## amorphous InGaZnO4 (a-InGaZnO4), O atom (bonded to 1 In, 1 Ga and 1 Zn; to 1 In, 1 Ga and 2 Zn without the defect; 2.57 Å from the defect) at an O vacancy (charge +2; the missing O was bonded to 1 In, 1 Ga and 1 Zn; nearest metals In at 2.1 Å, Zn at 2.2 Å, Ga at 2.4 Å, Zn at 2.9 Å and Zn at 3.0 Å)
DFT-r2SCAN results
remark: not checked against measurements; a learned potential made the glass; without the cell's charged background, about 0.2 eV higher per unit of positive charge; with the core hole its sign may differ
initial-state O 1s binding energy relative to the average for oxygen in the defect-free film: -0.04 eV
defect-induced initial-state shift in the O 1s binding energy of the same atom: 0.12 eV